r2SCAN+rVV10 gives a PbZr0.5Ti0.5O3(001) thin-film capacitor (polar tetragonal P4mm phase) with Rh-terminated RhAl(001) electrodes at zero bias (short circuit) (16 cation planes thick, ending in (Zr,Ti)O2 below and PbO above, ordered alloy, CsCl-type RhAl strained to fit the film, abrupt single-domain model, polarized away from the top interface, planes counted from the interface that the polarization points away from) (remark: not checked against measurements; the electrode is strained by up to 5.2%) an out-of-plane polar displacement of cations relative to anions in cation layer 13 of 0.39 Å, an out-of-plane polar displacement of cations relative to anions in cation layer 14 of 0.30 Å, an out-of-plane polar displacement of cations relative to anions in cation layer 15 of 0.36 Å and an out-of-plane polar displacement of cations relative to anions in cation layer 16 of 0.31 Å.
r2SCAN+rVV10 predicts that a short-circuited thin-film capacitor of (001)-oriented P4mm KNbO3 contacted by the NbO2 planes of two SrNbO3(001) electrodes (17 cation planes thick, ending in KO, cubic perovskite SrNbO3 strained to fit the film, started as one domain, polarity named as it started, planes counted from the interface that the polarization points away from) (remark: not checked against measurements; the film split into two opposed domains, so its polarization and field are only means) has an out-of-plane polar displacement of cations relative to anions in cation layer 13 of -0.07 Å, an out-of-plane polar displacement of cations relative to anions in cation layer 14 of -0.14 Å, an out-of-plane polar displacement of cations relative to anions in cation layer 15 of -0.11 Å, an out-of-plane polar displacement of cations relative to anions in cation layer 16 of -0.18 Å and an out-of-plane polar displacement of cations relative to anions in cation layer 17 of -0.19 Å.
r2SCAN+rVV10 predicts that a shorted capacitor of tetragonal (P4mm) BaTiO3 (001) between Pt(001) electrodes (17 cation planes thick, ending in TiO2, fcc Pt strained to fit the film, abrupt single-domain model, with Al in place of all the outermost cations at its top interface, polarized toward the top interface, reached by spontaneous reversal from the opposite polarity, planes counted from the interface that the polarization points away from) (remark: not checked against measurements) has an out-of-plane polar displacement of cations relative to anions in cation layer 13 of 0.11 Å, an out-of-plane polar displacement of cations relative to anions in cation layer 14 of 0.09 Å, an out-of-plane polar displacement of cations relative to anions in cation layer 15 of 0.11 Å, an out-of-plane polar displacement of cations relative to anions in cation layer 16 of 0.10 Å and an out-of-plane polar displacement of cations relative to anions in cation layer 17 of -0.06 Å.